Calculated properties

| Crystal | Space group | Theory | Result |
|---|---|---|---|
| Au₃Ba₄Ga | Pmm2, orthorhombic | r2SCAN meta-GGA | distance between the nearest gold and gallium atoms 2.81 Å; Au–Au nearest-neighbor distance 3.04 Å; distance between the nearest barium and gold atoms 3.33 Å; distance between the nearest barium and gallium atoms 3.35 Å |
| L11 PdPt | R-3m, rhombohedral | r2SCAN meta-GGA | Pd–Pd nearest-neighbor distance 2.76 Å; Pt–Pt nearest-neighbor distance 2.76 Å |
| CsO₄Pu | P2₁/c, monoclinic | r2SCAN meta-GGA | distance between the nearest plutonium and oxygen atoms 1.81 Å; distance between the nearest cesium and oxygen atoms 3.03 Å |
| Mg₂Mn₃S₈V | C2/m, monoclinic | r2SCAN meta-GGA | distance between the nearest manganese and sulfur atoms 2.36 Å; distance between the nearest vanadium and sulfur atoms 2.42 Å; distance between the nearest magnesium and sulfur atoms 2.43 Å |
| Y2Ga5 | C2/m | r2SCAN meta-GGA | Ga–Ga nearest-neighbor distance 2.40 Å; distance between the nearest yttrium and gallium atoms 3.01 Å |
| AuPt₆Zn₅ | Immm, orthorhombic | r2SCAN meta-GGA | distance between the nearest platinum and zinc atoms 2.60 Å; distance between the nearest gold and zinc atoms 2.78 Å |
| Cs₂KO₅Pu | Immm, orthorhombic | r2SCAN meta-GGA | distance between the nearest plutonium and oxygen atoms 1.93 Å; distance between the nearest cesium and oxygen atoms 3.02 Å; distance between the nearest potassium and oxygen atoms 3.12 Å |
| Fe₂Ta₂Y | I4/mmm, tetragonal | r2SCAN meta-GGA | Fe–Fe nearest-neighbor distance 2.25 Å; distance between the nearest tantalum and iron atoms 2.52 Å; distance between the nearest yttrium and iron atoms 3.19 Å |
| B₄O₁₂Sb₂Sr | C2/c, monoclinic | r2SCAN meta-GGA | distance between the nearest boron and oxygen atoms 1.35 Å; distance between the nearest antimony and oxygen atoms 1.95 Å; distance between the nearest strontium and oxygen atoms 2.70 Å |
| Ca2Rh3Ga5 | Ibam | r2SCAN meta-GGA | distance between the nearest rhodium and gallium atoms 2.47 Å; distance between the nearest calcium and rhodium atoms 3.00 Å |
| Mg4NiPtIn2 | P-6m2 | r2SCAN meta-GGA | distance between the nearest nickel and indium atoms 2.64 Å; distance between the nearest platinum and indium atoms 2.64 Å; distance between the nearest magnesium and nickel atoms 2.74 Å; distance between the nearest magnesium and platinum atoms 2.77 Å |
| AgTe₃TlU | Cmcm, orthorhombic | r2SCAN+rVV10 | distance between the nearest silver and tellurium atoms 2.77 Å; distance between the nearest uranium and tellurium atoms 3.08 Å; distance between the nearest thallium and tellurium atoms 3.49 Å |